| Crystal | System | Theory | Instantaneous restoring force experienced by the GeHCl2 moiety at time 27.19 fs [eV/Å] | Instantaneous restoring force experienced by the GeHCl2 moiety at time 55.79 fs [eV/Å] | Instantaneous restoring force experienced by the GeHCl2 moiety at time 90.99 fs [eV/Å] | Instantaneous restoring force experienced by the GeHCl2 moiety at time 139.39 fs [eV/Å] | Instantaneous restoring force experienced by the GeHCl2 moiety at time 229.59 fs [eV/Å] |
|---|---|---|---|---|---|---|---|
| initially bare Ge(100), with buckled dimers (p(2×2)), then modified (added HCl: 6.3 per nm²) | recoil ejection of GeHCl2 from the surface, kick along the outward normal to the group GeHCl2 as a whole, which has 1 Ge-Ge bond to the surface and whose Ge lies 1.80 Å below the highest atom, 1.28 nm² cell at 0 K, one trajectory after a recoil of 3.146 eV | r²SCAN molecular dynamics | 1.49 | 1.56 | 1.43 | 1.22 | 0.30 |